According to PBEsol+U, Hg4SSe2Te [Pmm2] has an atomic volume of 29.4 Å³/atom.
According to HSE, TaPt [R-3m] (remark: doubtful: it includes the strain energy of another functional's geometry) has a total energy with respect to the P4/mmm structure of 344.2 meV/atom.
According to AM05, Hf2PdAg3 [P4mm] has a density of states within about 0.2 eV of the Fermi energy of 0.477 states/eV per atom.
According to r²SCAN, Hf2ZrS6 [Cm] has a computed E_gap of 1.31 eV.
At the HSE level, In2TaAlB8 [P6/mmm] shows an E_form of 0.03 eV/atom.
At the G0W0+BSE level, barium yttrium oxide [Cmcm] shows a refractive index at 589 nm including excitonic effects of 2.072.
According to r²SCAN, TiVW2 [F-43m] has an electron-phonon coupling constant λ of 0.614 and an electron mean free path (EMFP) at room temperature of 4.034 nm.
According to DFT-LDA, ZrMoWO8 [P3m1] (remark: doubtful: it includes the strain energy of another functional's geometry) has a ΔH_mix relative to ZrMo2O8 (P-3m1) and ZrW2O8 (P-3m1) of 0.606 meV/atom.